ZrVH₄ (R3̄m) by MACE-MPA-0 (machine-learned potential) (remark: without LO-TO splitting) -> top zone-centre optical mode 1320 1/cm
Cd₂HgS₂Se (Imm2) by PBEsol (remark: without LO-TO splitting) -> top zone-centre optical mode 281 1/cm